Calculated properties

With MACE-MPA-0 (machine-learned potential), we obtain for RuNi3Si8 (space group R-3m) a V/N of 14 A^3/atom.
With DFT (r2SCAN), we obtain for monoclinic NiPt₄Mo₂Si₅ (space group Pm) (+1% strain applied along the [001] axis) a V/N of 15 A^3/atom.
With r2SCAN+rVV10, we obtain for trigonal Hf₅S₃Se₇ (space group P3m1) a V/N of 24 A^3/atom.
Calculations on CdHgZnS3 (space group P3m1) (-1.2% biaxial strain in the (0001) plane) with SevenNet-0 (machine-learned potential) yield a V/N of 24 A^3/atom.
Calculations on kesterite-type ZnAg₂GeS₄ with PET-MAD-S 1.6 (machine-learned potential) yield a V/N of 21 A^3/atom.
Calculations on monoclinic AlIn₂PAs₂ (space group Cm) (pressurized to 1.5 GPa) with DFT (LDA) yield a V/N of 24 A^3/atom.
With DFT (LDA), we obtain for tetragonal Ti₂AgLaO₆ (space group P4/mmm) a V/N of 11 A^3/atom.
Calculations on orthorhombic SnTiCa₂O₆ (space group Pmm2) with rigid-ion Morse (force field) (remark: doubtful) yield a V/N of 12 A^3/atom.